Computed values

## Y2AsSb, (11-20) film, about 8 Å thick (on the ordered crystal's own axes), with Lu for the outermost Y
DFT-r2SCAN results
conduction band minimum below the vacuum level: 4.11 eV

## PbSr₄Se₅(100) (space group I4/m), slab thickness = 19.6 Å
BEEF-vdW results
conduction band minimum below the vacuum level: 2.57 eV

## ordered Cd₀.₇₅Zn₀.₂₅S₀.₇₅Se₀.₂₅(010) (space group Cm), slab thickness = 10.2 Å
r2SCAN+D3(BJ) results
conduction band minimum below the vacuum level: 4.01 eV

## ordered InGa₀.₅Al₀.₅Se₃(001) (space group C2/c), slab thickness = 10.5 Å
HISS results
conduction band minimum below the vacuum level: 4.20 eV

## K3H2F (space group Immm), (100) surface, 5.8 Å film
DFT-PBEsol results
conduction band minimum below the vacuum level: 0.80 eV

## Hf₂N₂O(100) (space group C2/m), slab thickness = 17.7 Å
DFT-r2SCAN results
conduction band minimum below the vacuum level: 2.61 eV

## ZnTiO3 (space group P-1), (001) surface, 10.0 Å film
DFT-PBEsol results
conduction band minimum below the vacuum level: 4.38 eV

## ordered MoSe₀.₅Te₁.₅ (space group Cm), 2D sheet, 1 monolayer
HISS results
remark: doubtful
conduction band minimum below the vacuum level: 3.98 eV

## ordered Hf₀.₅Ti₀.₅Se₂(110) (space group Imma), slab thickness = 5.2 Å
HISS results
conduction band minimum below the vacuum level: 4.51 eV

## CuGdO₃(100) (space group Pnma), slab thickness = 6.2 Å
DFT-r2SCAN results
conduction band minimum below the vacuum level: 5.48 eV

## Mo₂Nb₂O₁₁ (space group R-3m), 2D sheet, 1 monolayer
r2SCAN+D3(BJ) results
conduction band minimum below the vacuum level: 6.30 eV

## TiHf₂Se₆, Hf_Ti⁰ in a sheet, calculated in a cell of 36 atoms
HISS results
conduction band minimum below the vacuum level: 4.98 eV

## La2LuScO6 (space group P-6m2), (11-20) surface, 3.8 Å film
DFT-r2SCAN results
conduction band minimum below the vacuum level: 1.69 eV

## ordered Mg₀.₅Zn₀.₅Se₀.₇₅Te₀.₂₅(010) (space group Cm), slab thickness = 4.2 Å
DFT-PBEsol results
conduction band minimum below the vacuum level: 3.25 eV

## ordered In₀.₅Ga₀.₅S₀.₇₅Se₀.₂₅ (space group Cm), 2D sheet, 2L
SCAN results
remark: doubtful
conduction band minimum below the vacuum level: 4.41 eV

## CrS2 (space group R3m), sheet, 3 layers
rMGGAC results
remark: doubtful
conduction band minimum below the vacuum level: 5.37 eV

## Ti₃Ba₂Se₈(110) (space group C2/m), slab thickness = 13.2 Å
DFT-r2SCAN results
conduction band minimum below the vacuum level: 3.69 eV

## SnGeO₃ (space group P2₁/c), 2D sheet, 1 monolayer
DFT-HSE06 results
conduction band minimum below the vacuum level: 3.08 eV

## Zr2TiSn2Se10 (space group C2/m), sheet, 1 layer
DFT (LDA) results
conduction band minimum below the vacuum level: 5.65 eV

## SbAlTe3 (space group P-1), (001) surface, 21.5 Å film
DFT-r2SCAN results
conduction band minimum below the vacuum level: 4.36 eV

## copper germanium selenide (Cu₂GeSe₃) (space group Cmc2₁), (100) surface, slab thickness = 11.7 Å
r2SCAN+D3(BJ)-ATM results
conduction band minimum below the vacuum level: 4.23 eV

## Ga₂CuAsSe₂(110) (space group Cmc2₁), slab thickness = 11.9 Å
DFT-HSE06 results
conduction band minimum below the vacuum level: 3.78 eV

## VHgO₃ (space group P-1), 2D sheet, 2L
EV93 results
conduction band minimum below the vacuum level: 4.85 eV

## Bi2O2S (space group Pnnm), (100) surface, 3.8 Å film
DFT-r2SCAN results
conduction band minimum below the vacuum level: 3.14 eV